Calculated properties

r²SCAN+rVV10 gives a surface Hf atom (bonded to 6 O, and to N of the adsorbate; 3.2 Å below the adsorbate-free surface's top heavy atom) beside intact adsorbed SiH3(NMe2) on am-HfO₂ with a surface OH concentration of 6.7 per nm² (at a coverage of 0.84/nm²) (remark: one small patch, and a learned potential made the glass) a shortest Hf-O bond distance of 2.01 Å, a longest Hf–O bond of 2.27 Å and a Hf–N(ads) bond length of 2.59 Å.